tetragonal ScSb2 [I4/mcm]; MACE-MPA-0 (machine-learned potential); E_f -0.56 eV per atom
chalcopyrite ZnSiP2, +1% biaxial strain in the (100) plane; r²SCAN; strain energy Es 1.668 meV/atom; average in-plane normal stress (+ tensile, − compressive) 1.573 GPa
monoclinic Na2SnZrSe4 [P2/m]; OFR2; calculated bandgap energy 0.00 eV
Mg6GaAl [P4/mmm]; r²SCAN (remark: doubtful: the k-mesh, or the interpolation on it, may be too coarse); near-Fermi-level density of states (DOS, window half-width ≈ 0.2 eV) 0.371 states/eV per atom
tetragonal In4GeSb2Te [I-42m]; r²SCAN (remark: doubtful: the gap is so narrow that the bands may be crossed or inverted); calculated minimum direct band gap 0.070 eV
YTaAs [I4/mmm], +2.25% biaxial strain in the (001) plane; GGA-PBEsol; near-Fermi-level density of states (DOS, window half-width ≈ 0.2 eV) 0.631 states/eV per atom; strain energy Es 16.23 meV/atom; average in-plane normal stress (+ tensile, − compressive) 5.542 GPa
ilmenite-type CaPbO3 [R-3]; SevenNet-0 (machine-learned potential); Hill shear modulus 40.04 GPa; modulus of elasticity (Hill average) 105.6 GPa; elastic modulus C11 172.2 GPa; elastic modulus C12 91.43 GPa; elastic modulus C13 61.02 GPa; elastic modulus C33 126.4 GPa
monoclinic As2Sb2SeSTe4 [P2/m]; r²SCAN+D3(BJ); avg. NN distance at the As site (6 neighbors) 2.861 Å
orthorhombic Rb2CuAuC4 [Pmmm], at 0.5 GPa; Hartree-Fock+SOC; softest optical mode frequency at q = 0 (negative if unstable) 28.10 cm⁻¹
tetragonal Sr4ZnIn [P4/mmm]; r²SCAN; volume per atom 39.2 Å3/atom
rhombohedral Na2AgScCl6 [R-3]; MACE-MPA-0 (machine-learned potential); volume per atom 25.6 Å3/atom
orthorhombic HfRuVN3 [Imm2], on the lattice of HfTiVN3; HSE06 (remark: doubtful: the cell isn't fully relaxed); near-Fermi-level density of states (DOS, window half-width ≈ 0.2 eV) 0.157 states/eV per atom; electron spin polarization in an energy window around EF 95.82 %; maximum site-projected spin moment 1.657 Bohr magnetons
orthorhombic ordered Ge0.5Si0.5O2 [Cmmm]; RPA@r²SCAN; E_f -2.39 eV per atom
monoclinic NaGaAs [C2/m]; GGA-PBEsol (remark: without LO-TO splitting); maximum zone-center phonon frequency (no LO-TO splitting) 261 cm⁻¹
trigonal Te [P3_121], +4.5% shear strain between [0001] and [1-100]; HSE06; softest optical mode frequency at q = 0 (negative if unstable) 81.17 cm⁻¹
NbMoN [P4/nmm], +2% biaxial strain in the (001) plane, other dimensions held; MACE-MPA-0 (machine-learned potential) (remark: without LO-TO splitting); maximum zone-center phonon frequency (no LO-TO splitting) 434 cm⁻¹
trigonal SrOs2O6 [P-31m]; r²SCAN; volume per atom 13.9 Å3/atom
tetragonal Rb2ZnGeSe4 [I-42m], -3% biaxial strain in the (100) plane; BEEF-vdW; calculated bandgap energy 1.70 eV
cubic CaPdCu4 [F-43m]; HSE06; near-Fermi-level density of states (DOS, window half-width ≈ 0.2 eV) 0.230 states/eV per atom; Hill shear modulus 38.75 GPa; modulus of elasticity (Hill average) 102.2 GPa; elastic modulus C11 140.6 GPa; elastic modulus C12 70.15 GPa; elastic modulus C44 41.29 GPa
tetragonal TiPt8 [I4/mmm]; r²SCAN+SOC; E_f -0.46 eV per atom
cubic PtCd2 [Fm-3m]; LDA; volume per atom 20.5 Å3/atom
cubic V6GaSb [Pm-3]; r²SCAN+SOC; E_f -0.23 eV per atom
rhombohedral Y6WO12 [R-3]; r²SCAN+rVV10; E_f -3.69 eV per atom; vs experimental value: formation enthalpy -6694 kJ/mol
triclinic Ga6N2P2BiSb [P1]; PET-OMat-S (machine-learned potential); polycrystalline shear wave velocity 2.639 km s⁻¹; θD from elastic constants 321.9 K